ZrRu2 on CdZnTe2(001)
functional: r2SCAN with HSE06 band edges
remark: this method failed its lab check
Ec − EF at the interface: 0.82 eV
EF − Ev at the interface: 0.66 eV